Simulation summary

formula  symmetry  case  theory  remark  result
Cd₂Hg₃Te₈Zn₃  P4̄, tetragonal  Al-for-Zn substitution (Al_Zn) (site 2 of 2), 1 in 6  hybrid DFT (HSE06)  doubtful: it includes the strain energy of another functional's geometry  ΔE_sub 1.0 eV
Ti3AuN  Pm-3m  neutral Au vacancy, 35-atom cell  DFT (r2SCAN)  -  average outward displacement of the defect's nearest neighbors 0.029 Å; maximum atomic displacement in the host lattice 0.052 Å
C₂HgIKN₂  Cmcm, orthorhombic  neutral I-on-Hg antisite (I_Hg), 28-atom cell, from the pure elements  r2SCAN+rVV10  -  ΔEf 2.3 eV
In3GaAl4As8  Cm  neutral Ga-on-As antisite (site 2 of 8), 32-atom cell, from the pure elements  hybrid DFT (HSE06)  doubtful: it includes the strain energy of another functional's geometry  ΔEf 2.8 eV
BaGeP2  I-42d  (110) surface, 5.1 Å film  DFT-PBEsol  -  calculated lowest direct bandgap 1.343 eV
Au₄MgYZn₂  R3̄m, rhombohedral  Sc-for-Y substitution (Sc_Y), 1 in 4  r2SCAN+D3(BJ)-ATM  -  ΔE_sub 0.5 eV
BiSc₄Se₃  I4/mmm, tetragonal  -  PET-OMat-S (machine-learned potential)  -  isotropic shear modulus μ (Hill approximation) 34.08 GPa; Hill Young's modulus EH 88.23 GPa; stiffness matrix element C11 162.6 GPa; stiffness matrix element C12 24.17 GPa; stiffness matrix element C13 25.67 GPa; stiffness matrix element C33 167.7 GPa
SrMg6La5  -  (001) film, about 8 Å thick ({110} on the underlying cubic axes), with Lu for the outermost La  DFT-PBEsol  -  mean nearest-neighbour distance 3.251 Å; thickness between the outermost atoms 5.486 Å; nearest-neighbor distance between a substituted site and the rest of the film 3.133 Å
Al₆IrSi₂  P6̄2m, hexagonal  (101̄0) surface plane, 5.8 Å film  DFT (LDA)  -  electronic DOS in a window of about ±0.2 eV centered on the Fermi energy 0.316 states/eV per atom
HfZr3MoC5  R3m  O substituting for C (site 3 of 5), 1 in 15  DFT-PBEsol  -  electronic DOS in a window of about ±0.4 eV centered on the Fermi energy 0.257 states/eV per atom
CNVZr  R3̄m, rhombohedral  (112̄0) surface plane, 4.6 Å film  DFT (r2SCAN)  -  electronic DOS in a window of about ±0.2 eV centered on the Fermi energy 0.408 states/eV per atom
Li₂O₃Zr  Cmmm, orthorhombic  (010) surface plane, 9.5 Å film  hybrid DFT (HSE06)  -  mean nearest-neighbour distance 2.011 Å; film thickness (nucleus to nucleus) 7.462 Å; shortest interatomic distance 1.901 Å